Computed values

| Formula | Symmetry | System | Method | Remark | Result |
|---|---|---|---|---|---|
| bond-breaking step CH3CH2I* → CH2CH2I* + hydrogen adatom on ruthenium (0001) with a preadsorbed CO density of 9.8 nm⁻² | - | simulation cell of 1.02 nm² in the surface plane | r2SCAN+rVV10//rev-vdW-DF2 | the same calculation in rev-vdW-DF2 missed its lab check on clean surfaces' barriers; only an estimate, as no saddle converged; the clean surface's value is doubtful; further bonds break past the saddle | transition-state destabilization relative to the clean surface, both energies referenced to the gas (positive = less stable) 1.04 eV |
| diffusion of the interstitial C along the (101)[010] symmetric tilt grain boundary in θ-CuAl2 | - | - | PBEsol | not checked against measurements; a lower structure of the clean boundary exists | Em along [010] 1.84 eV; Em along [-101] 1.84 eV; migration barrier along the easiest direction, referenced to bulk 1.12 eV; migration barrier in the easiest direction minus the bulk's, plus the segregation energy 0.50 eV |
| Hf(N(CH3)2)3(NH3)Cp adsorbed on Hf/N-terminated HfN(100) | - | - | rev-vdW-DF2 | this method missed its lab check; some starts fell apart, so it may be short-lived | ΔE_form (ref. Hf(s), CH4(g), NH3(g), H2(g)) 6.19 eV |
| α-cristobalite SiO2(101) with 4.9 single silanols per nm² | - | band of the O-H stretch of weakly hydrogen-bonded OH bonded to Si (the lower in wavenumber of 2 such; one mode per cell) at the reacting site after the step O-Hf(C5H5)(OH)2* + H2O → O-Hf(OH)3* + CpH (earlier: HfCp(NMe2)3 binds at O-H and loses NMe2 as HNMe2, then H2O replaces the grafted group's NMe2 with OH, releasing HNMe2 (twice)), 1.6 nm² cell | r2SCAN+rVV10 | not checked against measurements; the product may have lower forms | integrated IR absorption intensity per cell, polarised along the surface normal 2.6 km/mol |
| bare m-ZrO2(-111) with adsorbed InCl3 | - | associative (non-dissociative) adsorption at 0.75 nm⁻² | r2SCAN+rVV10 | not checked against measurements; counts from the monomer, though the vapour can be largely dimers | E_ads (negative for stable adsorption) -2.98 eV |
| InSb (F-43m) at a substitutional Mg doping level of 4.5×10²⁰ cm⁻³ (In-site dopant fraction x = 3.12%) | - | non-SOC calculation, ordered array of charge-neutral dopants, undoped r2SCAN+rVV10 cell parameters | LAK on r2SCAN geometries | not checked against measurements | Fermi level position below the valence band maximum 0.192 eV; EC − EF 0.591 eV |
| rock-salt magnesium oxide | - | N-Na pair (NO–NaMg), global-minimum configuration found for each charge state | HSE06 | not checked against measurements | Ω_rel for q = -1 with EF at the valence-band maximum 8.6 Å^3; relaxation volume for q = -1, EF at the CBM -1.7 Å^3 |
| wet-chemical oxidation of the Ge-H bond of GeH3-H by H2O2 with added HF in aqueous solution | - | one-step oxidation mechanism, with 3 additional explicit waters, etchant as a preformed complex at 1 M | ωB97M-V/SMD//B3LYP-D4 | this method missed its lab check; the change with temperature is unreliable; B3LYP-D4 and ωB97M-V disagree, so the saddle may be misplaced; probably too high, as this functional overestimates saddles with a long O-O bond; ωB97M-V's barriers for Ge and SiGe are far above those from measured etch rates | Gibbs free energy barrier at 80 °C (largest rise from the reactants or any preceding minimum) 161.3 kJ/mol; common logarithm of the transition-state theory (TST) rate per bond per second with 1 molar pre-associated etchant at 80 °C -11.0 |
| ZnO (P63mc) with As on 2.78% of the Zn sites (1.2×10²¹ cm⁻³) | - | periodic array of neutral dopants, at the undoped r2SCAN lattice, site symmetry m, no spin-orbit coupling | r2SCAN | not checked against measurements; another form is close in energy, and other methods may prefer it | EF − EC (rigid-band approximation, undoped host at the same electron concentration) 1.216 eV; electronic density of states at EF from the undoped band structure, rigidly filled with the same number of conduction electrons 2e+21 per eV per cm³ |
| alpha-germanium | - | substitutional Cu impurity (CuGe), at the measured lattice, charge -2, spin 1/2, about Cs symmetry, nucleus: Ge with 1 Cu at 2.35 Å and 3 Ge at 2.44 to 2.46 Å, with the most spin | PBEsol on HSE06 geometries | probably depends on the cell's size; sensitive to the k-mesh | Voronoi atomic spin population ρ 0.116 electrons |
| beta-gallium oxide | No. 12 | Ca-Ti pair (CaGa–TiGa), charge +1, spin 1/2, on the Ga site with 6 O at a mean 2.00 Å and the Ga site with 6 O at a mean 2.00 Å, about C1 symmetry, nucleus: O with 3 Ga at 1.84 to 1.97 Å, 2.79 Å from the atom with the most spin | HSE06 | - | smallest-magnitude principal value of the ¹⁷O hyperfine tensor -1.93 MHz; intermediate-magnitude principal value of the ¹⁷O hyperfine tensor -2.19 MHz; ¹⁷O HFC principal value Aii (greatest in magnitude) -35.2 MHz; core-polarization contribution to the ¹⁷O isotropic hyperfine coupling constant 9.16 MHz |
| bare Pt(111) | - | C atom (in C2H5; bonded to 2 H and C, and to Pt of the surface; one of 2 alike) of reacted AlEt3 (split into C2H5Al (on Pt) and 2 × C2H5 (on Pt)), coverage 0.94 per nm² | PBEsol ΔSCF on r2SCAN+rVV10 geometries | its lab check passed, but had no case like this; other products may be lower | EB(C 1s) (EF = 0, calibrated to one experimental line) 283.35 eV |
| a-InGaZnO (In:Ga:Zn = 4:1:1) | - | O atom (bonded to 3 In; 2.97 Å from the defect) at an O vacancy (charge 0; the missing O was bonded to 2 In and 1 Ga; nearest metals Ga at 1.6 Å, In at 1.8 Å, In at 2.5 Å, In at 3.3 Å and In at 3.5 Å) | LAK on r2SCAN geometries | such values missed their lab check; a learned potential made the glass | ¹⁷O quadrupole coupling C_Q (eQV_zz/h) 4.36 MHz |
| monoclinic HfO2 | P21/c | vacancy of O next to a vacancy of O, on the O site with 3 Hf neighbours at a mean 2.08 Å and the O site with 3 Hf neighbours at a mean 2.08 Å, net spin 1 μB at charge +3 and 0 μB at charge +2 | HISS | the pair isn't bound at some charges; the host also self-traps holes; such values missed their lab check | full width at half maximum of the emission band at 0 K for hole capture at charge +2 0.43 eV |
| H3PO4-mediated splitting of the Ti–O bond in the TiF3-OSi(OH)3 cluster model of titanium silicate in aqueous media | - | 3 additional explicit waters, etchant concentration 1 mol/L, via initial coordination of the entering group to the metal | ωB97M-V/C-PCM//B3LYP-D4 | this method missed its lab check; includes the metal's uptake of water; the metal may hold too few waters; forms with a further bridge, which can be much lower, were left out | Gibbs energy ΔG of the post-reactive complex relative to the reactants at infinite separation (25 °C) -55.9 kJ/mol |
| carbon | No. 227 | substitutional Bi impurity (BiC), uncharged, spin moment 1 μB per defect, 1e20 defects per cm³ | r2SCAN + T-matrix and Boltzmann transport | this method missed its lab check; leaves out scattering by the defect's spin or reorientation | κph at T = 200 K 359 W/mK; κph at T = 400 K 362 W/mK; κph at T = 600 K 348 W/mK |
| a-InGaZnO (In:Ga:Zn = 2:3:1) | - | O atom (bonded to 1 In, 1 Ga and 2 Zn; 2.95 Å from the defect) at interstitial H (charge +1; as a hydroxyl; nearest metals Ga at 2.5 Å, Zn at 2.6 Å, Zn at 2.8 Å, In at 2.9 Å and In at 2.9 Å) | HSE06 on r2SCAN geometries | such values missed their lab check; a learned potential made the glass | ¹⁷O quadrupole coupling C_Q (eQV_zz/h) -2.21 MHz |
| the reaction Rh(EtCp)(chd)* → Rh(cyclo[C(CHCH3)CHCHCHCH])(chd)* + H* on Rh(111) | - | chd: 1,3-cyclohexadiene | harmonic transition-state theory on RPBE//rev-vdW-DF2 | an adsorbate's ring lies on the surface, and has nearly left its metal | log10 of the reverse rate coefficient in s⁻¹ per surface site at 300 °C, for unit coverages of the reacting species 2.1 |
| ordered In0.25Al0.75P | No. 215 | substitutional Sb on the Al site (SbAl), alloy with ordered site occupancies | HSE06 | the host's gap may be too narrow | charge-state transition level (2+/1+) referenced to the VBM 1.16 eV; charge-state transition level (2+/1+) under the CBM 1.24 eV; charge-state transition level (1+/0) referenced to the VBM 1.55 eV; donor ionization energy (1+/0) 0.85 eV |
| freestanding (110)-oriented rutile GeO2 (P42/mnm) film 4 cation layers thick | - | 2×1 supercell of 36 Å², on each face 1 O sites each replaced by 2 F | LDA on r2SCAN+rVV10 geometries | not checked against measurements | surface energy γ (mean of both faces, relative to the crystal and free HF and H2O at 0 K) 0.54 J m⁻²; energy of formation from bulk rutile (P42/mnm), free HF and free H2O at 0 K 149.6 meV per cation; E_sub per substitution of 2 F for one O on the pristine slab, using HF and producing H2O (negative when energetically favoured) -1.656 eV; magnitude of the vacuum-level step across the film 0.00 eV |
| oxidation of the Si-Si bond in the silicon cluster model SiH2(SiH3)-SiH3 by H2O2 in aqueous solution | - | 4 more waters included explicitly, 1 mol dm⁻³ etchant, oxidation proceeds stepwise | ωB97M-V/C-PCM//B3LYP-D4 | this method missed its lab check; the change with temperature is unreliable | log10 of the pseudo-first-order Eyring rate constant per bond in s⁻¹ at 80 °C and 1 mol/L etchant -7.2 |
| amorphous Ga-Zn oxide (Ga:Zn = 5:1) | - | Ga atom (neighbours O at 1.85, 1.86, 1.89, 1.94 and 2.25 Å; nearest metal Ga at 2.91 Å), defect-free, quenched sample 5 | HSE06 ΔSCF on r2SCAN geometries | not checked against measurements; a learned potential made the glass | Ga 2p core-level binding energy shift relative to the Ga average in the defect-free film 0.13 eV |
| ZnS | P63mc | wurtzite structure, in shear on (0001) along [1-100], other stresses relaxed | r2SCAN | - | modulus of rigidity at low strain 29.6 GPa |
| gas-phase dissociative electron attachment e⁻ + IrCp(CO)(thf) → Ir(CO)(thf) + Cp⁻ | - | thf: tetrahydrofuran | PBE0-D3(BJ)//ωB97X-D3(BJ) | not checked against measurements | thermodynamic threshold (T = 0 K) 1.12 eV |